According to rev-vdW-DF2, the elementary step CC(O)CO* + * → CCO* + CO* on Mo(111) (remark: this method missed its lab check) has an activation barrier from the adsorbed reactant of 0.60 eV.

At the LDA on r2SCAN+rVV10 geometries level, a shorted capacitor of wurtzite Al0.67Sc0.33N (0001) between Pt(111) electrodes (8 cation planes thick, ordered alloy with zigzag chains of the rarer cation, fcc Pt strained to fit the film, abrupt single-domain model, with 1/3 N removed for each outermost cation at its top interface) (remark: not checked against measurements; a band edge may be pinned at the Fermi level) shows a difference between the polarities in the two interfaces' mean electron barrier (polarized up minus down) of -0.88 eV.

According to harmonic transition-state theory on rev-vdW-DF2, the reaction CH3N(C)CH2CNCH3* → CH3N(C)CH2CNCH2* + H* on Ni(111) (remark: this method missed its lab check on barriers) has a log10 of the forward rate constant in s⁻¹ (200 °C) of 2.1, a log10 of the forward rate constant in s⁻¹ (300 °C) of 3.9, a log10 of the forward rate constant in s⁻¹ (400 °C) of 5.3 and a log10 of the backward rate constant in s⁻¹ (300 °C, per site at unit coverages) of 6.9.

According to r2SCAN+rVV10, Na adatom on free-standing 1L 1H-MoS₂ with one V_Mo point defect (as-landed position, N_sheet = 80 with PBC) has a highest filled level relative to the vacuum (on the atom's side) of -5.03 eV and a lowest empty level relative to the vacuum (on the atom's side) of -4.72 eV.